DFT results

[HSE06] Mn3FeS6 (R-3): calculated E_gap = 0.00 eV
[r2SCAN+rVV10] Tl2Te5O13 (P-1, triclinic): K_0 = 45 GPa
[r²SCAN] (100)-oriented rock salt cadmium sulfide surface (Fm-3m, cubic): IP = 5.45 eV [experiment: CdS (P63mc): ionisation energy 7.21 eV]
[r²SCAN] Ag7CuGe4Se4S8 (P1, triclinic): electronic dielectric permittivity ε_el (r2SCAN meta-GGA) = 8.17
[HSE06] La3CrSi6O18 (P312, trigonal): calculated E_gap = 5.02 eV
[r²SCAN] Ru2Ge (Pnma, orthorhombic): formation energy per atom = -0.08 eV per atom
[r²SCAN] V2SiO5 (Fddd, orthorhombic): modulus of rigidity (G) = 72 GPa, Young's modulus E = 193 GPa
[r2SCAN+rVV10] PbY2Te4 (P2/m, monoclinic): K_0 = 38 GPa
[r²SCAN] TaMn2B4 (Immm), (001) surface: work function = 3.40 eV
[r²SCAN] Tm2Ir2Cu (Immm, orthorhombic): K_0 = 142 GPa
[r2SCAN+rVV10] AgAsSe (Pnma, orthorhombic), neutral Ag-site vacancy (V_Ag): net magnetic moment of the vacancy supercell relative to the pristine supercell = 0.00 μB
[r²SCAN] Ca3SnSe4 (P4/mmm): net magnetic moment μ = 0.00 μ_B/atom